Simulation summary

intermetallic W2Fe (I4/mcm, No. 140) by r²SCAN → absorption of a small sphere in water (400 to 700 nm) 8.6 μm²/μm³, absorption of a small sphere in water (700 to 1350 nm) 3.2 μm²/μm³
Y4In2CN (P-3m1, No. 164) by r²SCAN → absorption of a small sphere in water (400 to 700 nm) 26 μm²/μm³, absorption of a small sphere in water (700 to 1350 nm) 6.9 μm²/μm³
intermetallic Ba3Ag3In8 (Immm, No. 71) by r²SCAN → absorption of a small sphere in water (400 to 700 nm) 14 μm²/μm³, absorption of a small sphere in water (700 to 1350 nm) 4.3 μm²/μm³
intermetallic W2Ga2Al7 (C2/m, No. 12) by r²SCAN → absorption of a small sphere in water (400 to 700 nm) 8.7 μm²/μm³, absorption of a small sphere in water (700 to 1350 nm) 4.0 μm²/μm³
intermetallic Pd4CuAg3 (I4/mmm, No. 139) by r²SCAN → absorption of a small sphere in water (400 to 700 nm) 22 μm²/μm³, absorption of a small sphere in water (700 to 1350 nm) 5.7 μm²/μm³
intermetallic Mg2Ni3Zn (P6_3/mmc, No. 194) by r²SCAN → absorption of a small sphere in water (400 to 700 nm) 21 μm²/μm³, absorption of a small sphere in water (700 to 1350 nm) 4.1 μm²/μm³
Y2PtZn16 (R3m) by r²SCAN → absorption of a small sphere in water (400 to 700 nm) 13 μm²/μm³, absorption of a small sphere in water (700 to 1350 nm) 4.4 μm²/μm³
Ir2CoSi (Cmcm) by r²SCAN → absorption of a small sphere in water (400 to 700 nm) 13 μm²/μm³, absorption of a small sphere in water (700 to 1350 nm) 5.6 μm²/μm³
CoRhAl2 (P4/mmm) by r²SCAN → absorption of a small sphere in water (400 to 700 nm) 18 μm²/μm³, absorption of a small sphere in water (700 to 1350 nm) 6.6 μm²/μm³
Hf2AuC (R-3m) by r²SCAN → absorption of a small sphere in water (400 to 700 nm) 21 μm²/μm³, absorption of a small sphere in water (700 to 1350 nm) 4.7 μm²/μm³
lutetium cobalt germanide (LuCoGe2) (Cmcm, No. 63) by r²SCAN → absorption of a small sphere in water (400 to 700 nm) 15 μm²/μm³, absorption of a small sphere in water (700 to 1350 nm) 8.1 μm²/μm³
intermetallic YZn5Ga2 (Immm, No. 71) by r²SCAN → absorption of a small sphere in water (400 to 700 nm) 10 μm²/μm³, absorption of a small sphere in water (700 to 1350 nm) 4.1 μm²/μm³
intermetallic CaMg4Au5 (P4/mmm, No. 123) by r²SCAN → absorption of a small sphere in water (400 to 700 nm) 12 μm²/μm³, absorption of a small sphere in water (700 to 1350 nm) 2.5 μm²/μm³
Pd3Au4Bi (Immm) by r²SCAN → absorption of a small sphere in water (400 to 700 nm) 19 μm²/μm³, absorption of a small sphere in water (700 to 1350 nm) 4.7 μm²/μm³
intermetallic Ni2RhZn (Cmmm, No. 65) by r²SCAN → absorption of a small sphere in water (400 to 700 nm) 16 μm²/μm³, absorption of a small sphere in water (700 to 1350 nm) 3.4 μm²/μm³
La2AuN (Pnma) by r2SCAN+rVV10 → absorption of a small sphere in water (400 to 700 nm) 23 μm²/μm³, absorption of a small sphere in water (700 to 1350 nm) 11 μm²/μm³